Formula	System	Method	Remark	Initial-state O 1s binding-energy shift (relative to its element's mean in the defect-free film) [eV]	Initial-state O 1s binding-energy shift (relative to the same atom without the defect) [eV]
amorphous InGaZnO4	O atom (bonded to 1 Ga and 2 Zn; 3.36 Å from the defect) at interstitial H (charge -1; as a hydroxyl; nearest metals Ga at 2.5 Å, Zn at 2.7 Å, In at 3.0 Å, In at 3.2 Å and Zn at 3.6 Å)	r²SCAN	not checked against measurements; a learned potential made the glass; metals trap two of the electrons, and in HSE06 such forms are almost never as stable as charge +1; includes a lasting rearrangement of the glass; without the cell's charged background, about 0.2 eV higher per unit of positive charge; with the core hole its sign may differ	-0.30	-0.23